First-principles data

GGA-PBEsol predicts that PbHfO3 (lead hafnate) in P4mm, no. 99 has a min. optical phonon freq. at Γ (imag. as negative) of -54.17 cm^-1. GGA-PBE predicts that IrCo in R-3m (remark: not the ground state) has a DOS within ~0.2 eV of E_F of 1.394 states/eV per atom, a mean magnitude of the group velocity on the Fermi surface of 3.936 10⁵ m/s, a degree of spin polarisation around E_F of -14.88 % and a max. atomic spin moment m_s of 1.533 μ_B.